First-principles data

## Ti₂GaSb₃ in P4̄m2, on the lattice of Zr2GaSb3
r2SCAN results
theoretical E_g: 0.00 eV

## BaCa₃Se₄ in P6₃/mmc
PBEsol results
theoretical smallest direct gap: 2.540 eV

## ZrTi₂SSe₅ in P3m1
HSE06 results
remark: doubtful
theoretical smallest direct gap: 0.805 eV

## RuNiIr in I4mm
r2SCAN results
theoretical E_g: 0.00 eV

## HfAuIn in F4̄3m
r2SCAN results
hole conductivity effective mass (directional harmonic mean): 0.512 mₑ

## Ba₃Ca in Fm3̄m
PBEsol results
D(E) averaged from about 0.2 eV below to about 0.2 eV above E_F: 1.637 states/eV per atom
isotropically averaged Drude plasma energy: 2.359 eV
product of resistivity and electron mean free path, averaged over directions: 24.40 10⁻¹⁶ Ω m²

## SrMgNI in P3̄m1
r2SCAN results
remark: without LO-TO splitting
ω_max(Γ): 473 cm⁻¹

## CsCaTlF₄ in I4mm
evGW0@r2SCAN results
theoretical smallest direct gap: 7.476 eV

## ZrSnTe₄ in P2/m
HSE06+D3(BJ) results
remark: without LO-TO splitting
ω_max(Γ): 219 cm⁻¹

## BaSrBiAsO₆ in R3
PBEsol results
conduction-band effective mass: 0.37 mₑ

## Ca₆SnPbNF in F4̄3m
B3LYP results
theoretical smallest direct gap: 1.071 eV

## TaRuIrCu in Pmmm
PBEsol results
cell volume per atom: 14.0 Å³ per atom

## rock salt ZrN, +2.25% shear strain between [001] and [110]
r2SCAN results
lowest zone-center optical phonon frequency (negative if imaginary): 483.3 cm⁻¹

## CdInBiTe in R3m
PET-OMAD-S (machine-learned potential) results
G_H: 14.23 GPa
Hill-averaged Young's modulus: 37.53 GPa
C11: 56.98 GPa
C12: 25.24 GPa
C13: 20.68 GPa
C33: 62.34 GPa

## NaBiF₄ in P4/mmm
PBEsol results
theoretical E_g: 3.65 eV

## NiTe₂ in Pa3̄
PBEsol+DMFT results
largest persistent d-electron local moment in the paramagnet: 0.113 μB
maximum instantaneous local moment of a d shell: 1.007 μB
quasiparticle mass enhancement: 1.242

## B1 TaC, +1.5% uniaxial strain along [110]
PET-OMAD-S (machine-learned potential) results
strain energy: 2.351 meV/atom
axial stress under uniaxial loading (tensile positive): 4.820 GPa

## AgPt3 in Pmmm
HSE12s results
theoretical E_g: 0.00 eV

## CsMgN₃O₆ in R3
PBEsol results
static k value: 6.7

## HfTi2CuAu2Al3 in Amm2
PBEsol results
remark: doubtful
room-temperature resistivity: 137.5 μΩ cm

## Sn₅Ge₂Si₃ in R3m
PET-OMAD-S (machine-learned potential) results
cell volume per atom: 27.5 Å³ per atom

## CuY₃N₂S₂ in P4̄m2
HSE06 results
theoretical E_g: 1.72 eV

## MgZn₂S₃ in P3m1
PET-OMat-S (machine-learned potential) results
cell volume per atom: 21.1 Å³ per atom

## MgZn₄SSe₄ in R3m
r2SCAN results
lowest zone-center optical phonon frequency (negative if imaginary): 35.37 cm⁻¹